Calculated properties

| compound | system | functional | remark | d_SAM (top uncoated-surface atom to top adsorbate atom, excl. H) [Å] |
|---|---|---|---|---|
| bare (111)-oriented palladium surface | ordered monolayer of the amine C12H27N (R-NH2 → RNH2*, R = dodecyl), molecular coverage 5.09 nm⁻², 1 per periodic cell | rev-vdW-DF2 | this kind of calculation missed its lab check; r2SCAN+rVV10's magnetism here may be an artefact | 15.3 |
| clean hexagonal La2O3(0001) slab | ordered monolayer of the carboxylic acid C7H6O2 (R-COOH → RCOO* + H*, R = phenyl, H* on a surface anion), molecular coverage 3.74 nm⁻², 2 per periodic cell | rev-vdW-DF2 | this kind of calculation missed its lab check; includes a rearrangement of the surface | 5.7 |
| bare (111)-oriented platinum surface | ordered monolayer of the amine C6H7N (R-NH2 → RNH2*, R = phenyl), molecular coverage 5 nm⁻², 2 per periodic cell | rev-vdW-DF2 | this kind of calculation missed its lab check; not every molecule is bonded to the surface | 6.0 |
| bare (100)-oriented TiC surface | ordered monolayer of the thiol C4H10S (R-SH → RS* + ½ H2, R = butyl), molecular coverage 4.29 nm⁻², 2 per periodic cell | rev-vdW-DF2 | this kind of calculation missed its lab check | 6.3 |
| clean β-Ga2O3(010) slab | ordered monolayer of the sulfonic acid C12H26O3S (R-SO3H → RSO3* + H*, R = dodecyl, H* on a surface anion), molecular coverage 4.37 nm⁻², 3 per periodic cell | rev-vdW-DF2 | this kind of calculation missed its lab check | 14.8 |
| bare (10-10)-oriented GaN surface | ordered monolayer of the carboxylic acid C3H6O2 (R-COOH → RCOO* + H*, R = ethyl, H* on a surface anion), molecular coverage 4.06 nm⁻², 2 per periodic cell | rev-vdW-DF2 | this kind of calculation missed its lab check | 4.2 |
| bare (111)-oriented rhodium surface | ordered monolayer of the thiol C11H22S (R-SH → RS* + ½ H2, R = undec-10-enyl), molecular coverage 4.6 nm⁻², 2 per periodic cell | rev-vdW-DF2 | this kind of calculation missed its lab check | 13.1 |
| bare rutile SnO2(110) | ordered monolayer of the carboxylic acid C12H25NO2 (R-COOH → RCOO* + H*, R = 11-aminoundecyl, H* on a surface anion), 2.33 molecules per nm², 1 per cell | rev-vdW-DF2 | this kind of calculation missed its lab check; sensitive to the slab's thickness | 7.9 |
| 4H-SiC(0001) surface with 1 ML OH (one per outermost Si atom) | ordered monolayer of the aminosilane C15H35NSi (O-H* + R-SiMe2(NMe2) → O-SiMe2R* + HNMe2, R = undecyl), molecular coverage 2.04 nm⁻², 1 per periodic cell | rev-vdW-DF2 | this kind of calculation missed its lab check; on the hexagonally stacked one of this polytype's two terraces | 8.4 |
| bare tetragonal SrTiO3(001), SrO-ended | ordered monolayer of the sulfonic acid C4H10O3S (R-SO3H → RSO3* + H*, R = butyl, H* on a surface anion), molecular coverage 2.2 nm⁻², 2 per periodic cell | rev-vdW-DF2 | this kind of calculation missed its lab check | 4.8 |
| bare (111)-oriented silver surface | ordered monolayer of the phosphonic acid C6H7O3P (R-PO(OH)2 → RPO3* + H2, R = phenyl), molecular coverage 4.63 nm⁻², 2 per periodic cell | rev-vdW-DF2 | this kind of calculation missed its lab check | 6.9 |
| bare WC(0001), ending in W | ordered monolayer of the phosphonic acid C4H11O3P (R-PO(OH)2 → RPO3H* + ½ H2, R = butyl), 3.42 molecules per nm², 1 per cell | rev-vdW-DF2 | this kind of calculation missed its lab check | 6.7 |
| bare (0001)-oriented ruthenium surface | ordered monolayer of the carboxylic acid C12H22O2 (R-COOH → RCOO* + ½ H2, R = undec-10-enyl), molecular coverage 4.54 nm⁻², 2 per periodic cell | rev-vdW-DF2 | this kind of calculation missed its lab check | 13.6 |
| bare (110)-oriented tantalum surface | ordered monolayer of the alkyne C6H10 (R-C≡CH → RCC* + ½ H2, R = butyl), molecular coverage 3.72 nm⁻², 2 per periodic cell | rev-vdW-DF2 | this kind of calculation missed its lab check | 5.6 |
| bare (110)-oriented tungsten surface | ordered monolayer of the carboxylic acid C7HF5O2 (R-COOH → RCOO* + ½ H2, R = pentafluorophenyl), molecular coverage 2.83 nm⁻², 1 per periodic cell | rev-vdW-DF2 | this kind of calculation missed its lab check; a carboxylate has bent over, and binds through its carbon too | 6.1 |
| bare (111)-oriented iridium surface | ordered monolayer of the alkyne C6H10 (R-C≡CH → RCC* + ½ H2, R = butyl), molecular coverage 4.49 nm⁻², 2 per periodic cell | rev-vdW-DF2 | this kind of calculation missed its lab check | 6.1 |